With r2SCAN with independent particles and HSE06's gap, at 589 nm, we obtain for monoclinic ZrO₂ (gap: HSE06, wavelength: 589, thickness: 500) a refractive index n at 589 nm (below the direct band gap) of 2.152 and a birefringence at 589 nm (if below the direct band gap) of 0.085.
Calculations on m-HfO₂ (gap: HSE06, wavelength: 589, thickness: 500) with r2SCAN with independent particles and HSE06's gap, at 589 nm yield a refractive index n at 589 nm (below the direct band gap) of 2.10 and a birefringence at 589 nm (if below the direct band gap) of 0.075.
With r2SCAN+U with independent particles and r2SCAN+U's gap, at 589 nm, we obtain for SrV₃O₇ (Pmmn, no. 59) (gap: own, wavelength: 589, thickness: 500) a refractive index n at 589 nm (below the direct band gap) of 2.17 and a birefringence at 589 nm (if below the direct band gap) of 0.294.
With r2SCAN with independent particles and HSE06's gap, at 589 nm, we obtain for ilmenite-type ZnTiO₃ (gap: HSE06, wavelength: 589, thickness: 500) a refractive index n at 589 nm (below the direct band gap) of 2.255 and a birefringence at 589 nm (if below the direct band gap) of 0.160.
Calculations on SrZrO₃ (Pnma, no. 62) (gap: HSE06, wavelength: 589, thickness: 500) with r2SCAN with independent particles and HSE06's gap, at 589 nm yield a refractive index n at 589 nm (below the direct band gap) of 2.018 and a birefringence at 589 nm (if below the direct band gap) of 0.010.
Calculations on 1:2 ordered perovskite Ba₃CaNb₂O₉ (gap: HSE06, wavelength: 589, thickness: 500) with r2SCAN with independent particles and HSE06's gap, at 589 nm yield a refractive index n at 589 nm (below the direct band gap) of 2.12 and a birefringence at 589 nm (if below the direct band gap) of 0.030.
Calculations on chalcopyrite LiGaTe2 (I-42d) (gap: HSE06, wavelength: 589, thickness: 500) with r2SCAN with independent particles and HSE06's gap, at 589 nm yield a refractive index n at 589 nm (below the direct band gap) of 2.88 and a birefringence at 589 nm (if below the direct band gap) of 0.072.